Computed values

TM gives a Ru₂IrSi₃(110) slab (P4/mmm) (6.3 Å film) (remark: doubtful) a DOS within ~0.2 eV of EF of 0.376 states/eV per atom.

PBEsol+D3 gives a neutral Li-on-Cd antisite in LiCdBO3 (P-6) (36-atom cell, from the pure elements) (remark: doubtful: it includes the strain energy of another functional's geometry) a formation energy of 0.04 eV.

DFT (LDA) gives an Au_In center in MgAgCuIn (F-43m) (1 in 8) a DOS within ~0.4 eV of EF of 0.230 states/eV per atom.

DFT-HSE06 gives Nb₂VCr₂₁ (C2/m) an atomic volume of 11.7 Å^3/atom.

DFT-PBEsol predicts that a neutral Pd vacancy (site 1 of 5) in Y3Pd12Ag (P4/mmm) (32-atom cell) has a DOS within ~0.4 eV of EF of 0.690 states/eV per atom.

DFT-r2SCAN predicts that Ta₈Nb (I4/mmm) has an atomic volume of 18.1 Å^3/atom.

DFT-PBEsol predicts that Pd₂Au₃In₈ (Cmmm) has an incompressibility of 82 GPa.

SevenNet-l3i5 (machine-learned potential) gives a V_Cu⁰ center in CaCu₆O₈ (Fm-3m) (30-atom cell, from the pure elements) a formation energy of 2.39 eV.